DFT results

reaction Ta(Cp)* + H* → Ta* + CpH* on Si-terminated TaSi2(10-12); harmonic transition-state theory on optB88-vdW//rev-vdW-DF2 (remark: the same calculation in rev-vdW-DF2 missed its lab check on barriers; the saddle is only one stage's, and another may be higher; DFT didn't follow the whole path); log10 of the forward rate constant in s⁻¹ at 200 °C, per site at unit coverages -29.1; log10 of the forward rate constant in s⁻¹ at 300 °C, per site at unit coverages -21.9; log10 of the forward rate constant in s⁻¹ at 400 °C, per site at unit coverages -16.8; log10(k_rev/s⁻¹) at 300 °C, per site at unit coverages 0.8
(101) face of alpha-cristobalite SiO₂ carrying 4.9 hydroxyls per square nanometre as single silanols, O atom (in C6H18N3O3Sn; bonded to O and C; accepting an H bond from O) of the adsorbed product of the step O-Sn(NMe2)3* + O3 → O-Sn(NMe2)2(NMeCH2-OOOH)* (earlier: Sn(NMe2)4 binds at O-H and loses NMe2 as HNMe2), coverage 0.61 per nm²; HSE06 ΔSCF on r²SCAN+rVV10 geometries (remark: its lab check passed, but had no case like this; the product may have lower forms; less sure, as electrons probably drifted into a level that the hole pulls down); O 1s binding energy (referenced to the vacuum level of the adsorbate-free surface, calibrated to one measured line) 539.45 eV; O 1s binding energy shift relative to the substrate peak 1.50 eV